DFT results

When MgCdO2 (space group R-3m) is calculated with DFT (r2SCAN), the bulk modulus B is 154 GPa.
We ran r2SCAN+U on ScCrF5 (space group P2_1/c) and found that its net magnetization is 0.45 T.
We ran DFT (r2SCAN) on Y3Au4Al4 (space group Immm) and found that its ω_p is 4.47 eV, its Fermi velocity v_F (rms) is 5.76 ×10⁵ m/s, its ρ_0 × λ is 14.9 ×10⁻¹⁶ Ω m², its plasma frequency along the direction where it is lowest is 3.35 eV, its largest intraband plasma frequency is 5.61 eV and its ρλ product along the best axis is 9.76 ×10⁻¹⁶ Ω m².
When Ni12Ga3Ge (space group P4/mmm) is calculated with DFT (r2SCAN), the ρλ product along the least favorable axis is 20.1 ×10⁻¹⁶ Ω m² and the degree of spin polarization of the current is 9 %.
When SrAgBiF6 (space group P42nm) is calculated with DFT (r2SCAN), the F 2p orbital occupancy per atom is 5.7 and the barycentre of the filled part of the F 2p band referenced to the valence band edge E_v is -3.82 eV.
We ran DFT (r2SCAN) on Y4PdZn (space group F-43m) and found that its λ at the reflectance dip is 600 nm and its reflectance at the dip minimum is 53 %.
When NaRhSe2 (space group P-3m1) is calculated with DFT (r2SCAN), the electron DOS effective mass is 1.1 mₑ, the N_c at room temperature is 3e+19 per cm³, the energy difference between the first and second conduction bands is 1.23 eV, the effective mass of a hole (m*_h) is 1.5 mₑ, the density of states effective mass of holes is 6.8 mₑ and the valence-band effective DOS at room temperature is 4.4e+20 per cm³.
When NaScGe2O6 (space group C2/c) is calculated with DFT (r2SCAN), the stiffness coefficient c44 is 49.3 GPa, the stiffness coefficient c55 is 31.2 GPa, the stiffness coefficient c66 is 66.9 GPa, the stiffness coefficient c15 is 19.6 GPa, the stiffness coefficient c25 is 15.6 GPa and the stiffness coefficient c35 is 15.8 GPa.